First-principles data

Ba₃Ag₈ (Immm)
functional: AM05
electronic density of states near the Fermi level (within about 0.4 eV): 0.389 states/eV per atom